Calculated properties

crystal & symmetry & case & functional & remark & result \\
\hline
H/In$_{0.25}$Ga$_{0.75}$N(0001), with the reaction site excluded from the H coverage & - & reaction CH3* + H* → CH4(g) (recombinative desorption) at two neighbouring top atoms (Ga-CH3 and Ga-H), H on three top atoms in four, 1.11 nm² cell & HSE06-D3(BJ)//r2SCAN+rVV10 & not checked against measurements; one random arrangement of the alloy & ΔE$_{rxn}$ (separated products) 2.19 eV; ΔE$_{r}$ to the adsorbed product state, prior to desorption 1.88 eV; E$_{des}$ (product) 0.30 eV \\
gaseous SiF3(NEtMe) & - & name: (ethylmethylamino)trifluorosilane & ωB97M-V without VV10//ωB97X-D3(BJ) & - & μ$_{tot}$ 3.01 D \\
β-Si$_{3}$N$_{4}$(0001) with 6.0 NH$_{2}$/nm² and 6.0 NH/nm² & - & band of the Si-Cl stretch of Cl bonded to Si (mixed with the torsion of NH2 bonded to Si; skeletal bend at Si bonded to two C, Cl and N; one mode per cell) at the reacting site after the step N-H* + SiMe3Cl → N-SiMe2Cl* + CH4, 1.5 nm² cell & HSE06-D3(BJ) & the product may have lower forms & ⟨d⟩ of the stretching bonds 2.101 Å \\
H/Ru(0001) (1 ML, fcc hollow) & - & C atom (in C11H24HfN3, which has no bond to the surface; bonded to 3 H and N; 3.9 Å above the adsorbate-free surface's top heavy atom) of reacted HfCp(NMe2)3 (turned into C11H24HfN3 (with H from the slab, with no bond to the surface)), coverage 0.99 per nm² & RPBE ΔSCF on r2SCAN+rVV10 geometries & not checked against measurements; other products may be lower; the hole is probably overscreened in this small cell; a charge-transfer final state, so the main line may lie higher & C 1s core-electron binding energy shift (ΔCEBE) from C attached to 3 H and one N in gaseous CpHf[N(CH3)2]3, with the surface's pre-adsorption work function φ added 0.55 eV \\
a-Al$_{2}$O$_{3}$ with an OH site density of 7.2 sites/nm² & - & reaction AlMe3 → AlMe2* + Me* (AlMe3 = trimethylaluminium) at a full inhibitor layer of acetic acid (bound by AcOH + OH* → C2H3O2* + H2O; 5.4 per nm²), less one molecule per cell,, 1.11 nm² cell, gas at 10 Pa & transition-state theory on r2SCAN+rVV10 & not checked against measurements; from a constrained structure, not a true saddle; one patch of a glass that a learned potential made; other bonds change too; the product can fall back, so it assumes a further step that takes 1 s; the reference layer relaxed to a lower form; the slab has a lower form; with estimated vibrations & common logarithm of the net per-site reaction rate in s⁻¹ at 150 °C, competition from other reactions ignored -22.3; common logarithm of the net per-site reaction rate in s⁻¹ at 250 °C, competition from other reactions ignored -19.0; common logarithm of the net per-site reaction rate in s⁻¹ at 350 °C, competition from other reactions ignored -18.4 \\
uncovered (-111) face of HfO$_{2}$ in the monoclinic phase & - & one impact of a neutral 5 eV H atom, incident along the normal, aimed at a point 0.1 Å from the highest Hf atom, on a line that passes 1.69 Å from O at the top and 0.10 Å from Hf 0.9 Å below the top, slab at 0 K, depths below the host's highest atom, negative above it & r2SCAN molecular dynamics & one trajectory, not a mean & potential energy change at 12.5 fs -0.14 eV; potential energy change at 14.5 fs -0.14 eV; potential energy change at 16.5 fs -0.03 eV; potential energy change at 18.6 fs 0.02 eV; potential energy change at 61.4 fs 0.11 eV \\
amorphous InGaZnO4 & - & O atom (neighbours Ga at 1.85 Å (which has 4 O), Zn at 2.05 Å (4 O), Zn at 2.13 Å (5 O), In at 2.15 Å (5 O); 3.01 Å from the defect) at an O vacancy (charge 0; the missing O was bonded to 1 In, 1 Ga and 1 Zn; nearest metals Ga at 1.8 Å, In at 2.1 Å, Zn at 2.4 Å, Ga at 2.8 Å and Ga at 3.2 Å) & r2SCAN & not checked against measurements; a learned potential made the glass; it may ionize in a larger cell; with the core hole its sign may differ & initial-state O 1s core-level binding energy shift relative to the O average in the defect-free film 0.38 eV; initial-state chemical shift of the O 1s XPS binding energy from the same atom's defect-free value 0.26 eV \\
the reaction Mo(N(CH3)2)4(g) + 4 SiH2I2(g) → MoSi2(s) + 2 SiI4(g) + 4 CH3NCH2(g) + 6 H2(g) & - & - & RPBE//rev-vdW-DF2 & this method missed its lab check, putting depositions too far uphill & ΔE$_{el}$ for the reaction 1.20 eV; Gibbs free energy change at 200 °C for gaseous reactants and products each at 1 bar -3.64 eV; Gibbs free energy change at 300 °C for gaseous reactants and products each at 1 bar -4.48 eV; Gibbs free energy change at 400 °C for gaseous reactants and products each at 1 bar -5.34 eV \\
wurtzite GaN & P6$_{3}$mc & $\mathrm{Al_{Ga}}$ & r2SCAN with HSE06 band edges & - & sole stable charge state 0.00 e \\
Al$_{3}$Sc & Pm-3m & slip by 1/2[110] on the (001) plane, between atomic planes 2.04 Å apart & r2SCAN & not checked against measurements & unstable stacking-fault energy, relaxed only along the normal 1143 mJ/m²; fraction of the full slip at which the generalized stacking fault energy peaks, relaxed only along the normal 0.5; τ$_{max}$ (relaxed only along the normal) 12.66 GPa; γ-surface energy at the full slip vector, atoms relaxed only perpendicular to the slip plane 367 mJ/m² \\
the reaction MoO2Br2* → MoO2Br* + Br* on Mo(110) precovered with 7.1 NH per nm² & - & 1.12 nm² cell & harmonic transition-state theory on optB88-vdW//rev-vdW-DF2 & the same calculation in rev-vdW-DF2 missed its lab check on clean surfaces' barriers; the layer rearranges into a higher form than its reference, and a lower one may exist; the layer has a lower arrangement that the search missed; the search may have missed a lower arrangement of the layer; may be too fast, as any rise to the separated fragments isn't counted & log10 k$_{fwd}$ (s⁻¹) at 200 °C 5.8; log10 k$_{fwd}$ (s⁻¹) at 300 °C 7.0; log10 k$_{fwd}$ (s⁻¹) at 400 °C 7.8 \\
alpha-cristobalite SiO$_{2}$ (101) surface, single silanol coverage 4.9 /nm² & - & reaction O-TaCl4* + H2O → O-TaCl3(OH)* + HCl (co-reactant's ligand exchange; following O-H* + TaCl5 → O-TaCl4* + HCl; the grafted Ta is bonded to one O and one OH of the surface), 1.63 nm² cell & r2SCAN+rVV10 & not checked against measurements & E$_{ads}$ before reaction (negative = bound) -1.23 eV; overall reaction energy, from separated reactants to separated products 0.07 eV; E$_{rxn}$ at the most stable site found (separated products vs. separated reactants) -0.15 eV; reaction energy excluding product desorption (separated reactants to adsorbed products) -0.37 eV; E$_{des}$ (product) 0.44 eV \\
gaseous RuI2(CO)2⁻ & - & doublet, anion of: dicarbonyldiiodoruthenium & ωB97X-D3(BJ) & - & distance from the ruthenium centre to a ligand iodine atom 2.690 Å; distance from the ruthenium centre to a ligand carbon atom 1.853 Å; C-Ru-C bond angle 93 °; smallest angle between Ru–C and Ru–I bonds at the same Ru atom 87 °; maximum C–Ru–I valence angle 180 °; I-Ru-I bond angle 93 ° \\
Li_Al at the 180° (10-10) domain wall in wurtzite AlN & - & the zigzag inversion boundary IDB*, charge -2, one defect per 93 Å² of wall, wall moving held flat & HSE06 on r2SCAN+rVV10 geometries & not checked against measurements; the path didn't fully converge; uncorrected for its images' field, which can attract the wall & activation energy of the single wall step that crosses the defect, taken in the easier direction 2.322 eV; energy barrier for the domain wall to step through the defect in the harder direction 2.779 eV; largest overall uphill energy for the domain wall to get past the defect, easier of the two directions 3.353 eV; E$_{a}$ for domain-wall motion past the defect (overall, hard direction) 3.416 eV \\
CHCHCHCHCH adsorbed on I-precovered Rh(111) with 3.0 I atoms per nm² & - & 1.01 nm² cell & r2SCAN+rVV10//rev-vdW-DF2 & the same calculation in rev-vdW-DF2 missed its lab check on clean surfaces; the slab's lower magnetic state isn't used & formation energy (reference species: CH$_{4}$(g), H$_{2}$(g)) 4.62 eV; change in E$_{ads}$ with respect to the pristine surface (positive = less strongly bound) 0.30 eV \\
initially bare m-ZrO$_{2}$(-111) after adsorption of 6.8 HCl/nm² & - & 1.33 nm² cell & r2SCAN+rVV10 & a rebuilt layer, which a real surface needn't reach & mean QTAIM (Bader) atomic charge in the starting surface, surface O subsequently bonded to 1 added H -1.36 e; post-modification mean Bader charge of surface O bound to 1 added H -1.34 e; mean O–Zr back-bond length before modification, for back bonds that stay intact, surface O bonded to 1 of the added H 2.212 Å; mean bond distance from surface O carrying 1 added H to its back-bonded Zr neighbors, intact bonds, after modification 2.251 Å \\